Calculations on the point defect Sn_Ga in orthorhombic GaAl7 (Cmmm, #65) (1 in every 4 substituted) with SevenNet-l3i5 (machine-learned potential) yield a substitution energy of 0.37 eV. With PBE, we obtain for bcc iron a density of states within about 0.2 eV of the Fermi level of 0.965 states/eV per atom, a mean Fermi velocity of 3.970 10⁵ m/s, a spin polarisation near the Fermi level of 45.85 % and a largest spin moment on one atom of 2.200 μB. As measured, it has an ordered moment of 2.2 μB (for Fe, polarized neutron diffraction). With HSE06@PBE, we obtain for the (11-20) surface of wurtzite ZnSe (P63mc) (6.0 Å film) a computed band gap of 3.33 eV. In the lab, bulk ZnSe (wurtzite, P63mc) shows a band gap of 2.8 eV (300 K, direct). With PBE, we obtain for rhombohedral GaAlPSb (11-20) (R3m, #160) (8.3 Å thick film) an ionization energy of 5.01 eV. With PBEsol, we obtain for a sheet of NbS2 a lattice constant a of 3.299 Å, a mean distance to the nearest neighbour of 2.460 Å, a height between the outermost atoms of 3.114 Å and a mean distance from S to its 3 nearest neighbours of 2.460 Å. With PBEsol, we obtain for trigonal WMoSeTe3 (P3m1, #156) (remark: doubtful: it includes the strain energy of another functional's geometry) a formation energy of -0.21 eV/atom. Calculations on tetragonal NbCo2Al (110) (P4/mmm, #123) (7.9 Å thick film) with r2SCAN yield a density of states within about 0.2 eV of the Fermi level of 1.038 states/eV per atom. Calculations on a neutral Si vacancy (site 6 of 6) in SiGe (Cm) (36-atom cell) with PW91 yield a computed gap between filled and empty levels of 0.000 eV. With BLYP, we obtain for a film with its surfaces parallel to the (001) planes of Li4NH (lithium nitride hydride) (roughly 10 Å in thickness, outermost Li sites occupied by Na) an ionization energy of 0.88 eV. Calculations on tetragonal Li3PS2Se2 (P-42_1m, #113) with SevenNet-l3i5 (machine-learned potential) yield a formation energy of -0.84 eV/atom. Calculations on the point defect Se_N (site 2 of 2) in delta3-molybdenum mononitride (4.17% Se substitution) with PBEsol yield a lattice constant a of 5.736 Å, a lattice constant c of 5.661 Å, a mean distance from the doped site to its 6 nearest neighbours of 2.367 Å and a change in volume per atom of 2.806 %. Calculations on tetragonal AgAuCu2In8 (P422, #89) with r2SCAN yield a density of 8.906 g/cm³, a mean distance to the nearest neighbour of 2.844 Å, a lattice constant a of 6.783 Å, a lattice constant c of 5.473 Å, a mean distance from Ag to its 10 nearest neighbours of 2.869 Å and a mean distance from Au to its 10 nearest neighbours of 2.866 Å.